DFT results

crystal; system; functional; remark; ETS (vs. free gas + empty glass) [eV]
amorphous WO3; reaction W-O + NH3 → W-NH2 + H-O of one molecule with one W-O bond, lowest found in a search over such bonds; r2SCAN on r2SCAN+rVV10 geometries; "barely checked against measurements; a learned potential made the glass; its cells are open ones, with large voids; probably about 0.2 eV too low, to judge by coupled cluster on molecules; the search is unsure in glasses with a metal"; -0.48